[r²SCAN+rVV10] triclinic Ge₄SeS₃ (space group P1̄), Ni(Ge), chemically ordered alloy, 2i site, 3 S neighbors, mean bond length 2.44 Å: number of unpaired electrons per defect of charge 0 = 2, number of unpaired electrons per defect of charge -1 = 1, number of unpaired electrons per defect of charge -2 = 0.0, m_loc(Ni), q = 0, PAW-sphere projection = 1.29 μB, m_loc(Ni), q = -1, PAW-sphere projection = 0.78 μB
[r2SCAN meta-GGA] ferroelectric LiTaO₃ (space group R3c), Ni(Ta): number of unpaired electrons per defect of charge +3 = 0.0, number of unpaired electrons per defect of charge +2 = 1, number of unpaired electrons per defect of charge +1 = 0.0, number of unpaired electrons per defect of charge -1 = 0.0, number of unpaired electrons per defect of charge -2 = 1, number of unpaired electrons per defect of charge -3 = 2
[r2SCAN meta-GGA] orthorhombic PbZrO₃, Nb(Pb), 4h site, CN = 8 (O), d_avg = 2.73 Å (remark: the spin is unsure): number of unpaired electrons per defect of charge +3 = 0.0, number of unpaired electrons per defect of charge +1 = 2, number of unpaired electrons per defect of charge -5 = 0.0, m_loc(Nb), q = +1, PAW-sphere projection = 1.39 μB
[r2SCAN meta-GGA] hafnon (HfSiO₄), Bi(Si): number of unpaired electrons per defect of charge -5 = 0.0, m_loc(Bi), q = -2, PAW-sphere projection = 0.42 μB, m_loc(Bi), q = -4, PAW-sphere projection = 0.37 μB